Calculated properties

With r2SCAN with HSE06 band edges, we obtain for a vacancy on the gallium sublattice (V_{Ga}) in Ga4As3P (#215) a zero phonon line (electron capture at charge -2) of 0.87 eV, a relaxation energy (electron capture at charge -2) of 0.18 eV, a mean phonon energy (electron capture at charge -2) of 21 meV, a lower bound on the Huang Rhys factor (electron capture at charge -2) of 8.6, a classical barrier to nonradiative capture (electron capture at charge -2) of 0.65 eV and an emission peak if radiative (electron capture at charge -2) of 0.69 eV.